Computed values

Within rVV10, MgTeMoO6 [P21212] (remark: doubtful) is found to have a m_h* (harmonic average over directions) of 2.717 m₀.
Within PBEsol+D3, Rb3Li3ZnCd2S6 [F222, No. 22] is found to have a m_h* (harmonic average over directions) of 0.917 m₀.